diamond cubic Si in Fd-3m, interstitial Ta, charge 0, spin 1/2, about C3v symmetry, nucleus: Si with 4 Si at 2.32 to 2.48 Å and 1 Ta at 2.46 Å, 2.46 Å from the atom with the most spin, mean of 3 alike | DD-PBE0 on HSE06 geometries (remark: sensitive to the k-mesh; the isotropic part lacks core polarization) | isotropic ²⁹Si hyperfine coupling a 2.14 MHz | axial ²⁹Si hyperfine coupling b (A∥ = a + 2b) -0.55 MHz
4H-SiC, point defect Ni_i, 4H polytype, charge +2, spin 1, about C3v symmetry, nucleus: Si with 4 C at 1.87 to 1.91 Å, 3.97 Å from the atom with the most spin, mean of 3 alike | HSE06 (remark: the isotropic part lacks core polarization) | isotropic ²⁹Si hyperfine coupling a -13.6 MHz | axial ²⁹Si hyperfine coupling b (A∥ = a + 2b) -2.82 MHz